Simulation summary

When rutile TiO2 with 1 Pb for Ti and 2 F for O in 16 formula units (lowest arrangement found, stress-free, space group C2, the ideal rutile cell's axes a ≤ b) is calculated with DFT-PBEsol (remark: not checked against measurements; the rutile cell can't hold a distortion that may lower it; the cell is polar, so this may be a frozen ferroelectric's response; undoped rutile TiO2 comes out much too soft; includes local shifts around the defects), the ionic polarisation using formal charges is 2.5 μC/cm2. We ran DFT (LDA) on Mg-doped rock-salt BaO (1 Mg replacing Ba in 16 formula units) (equilibrium R3m lattice, pseudocubic axes a, b, c from shortest to longest) (remark: not checked against measurements; the cell is polar, so this may be a frozen ferroelectric's response; includes local shifts around the defects) and found that its ionic polarisation using formal charges is 12.1 μC/cm2. When the 8-formula-unit SrTiO3 perovskite supercell with 1 Na substituted for Sr and 1 Nb for Ti (monoclinic Cm, one special quasirandom structure, stress-free, pseudocubic axes a ≤ b ≤ c) is calculated with DFT (LDA) (remark: not checked against measurements; the cell is polar, so this may be a frozen ferroelectric's response; omits the quantum motion that keeps real SrTiO3 non-polar; includes local shifts around the defects), the ionic polarisation using formal charges is 11.4 μC/cm2. We ran r2SCAN+rVV10 on perovskite SrTiO3 with 6 Ba for Sr and 6 Hf for Ti in 8 formula units (one quasi-random cell, stress-free, space group Cm, pseudocubic axes a ≤ b ≤ c) (remark: not checked against measurements; the cell is polar, so this may be a frozen ferroelectric's response; omits the quantum motion that keeps real SrTiO3 non-polar; includes local shifts around the defects) and found that its ionic polarisation using formal charges is 7.6 μC/cm2.